DFT results

gallium aluminum nitride GaAl$_3$N$_4$ (space group P3m1) | DFT (PBEsol) (remark: without LO-TO splitting) | top zone-centre optical mode: 806 cm⁻¹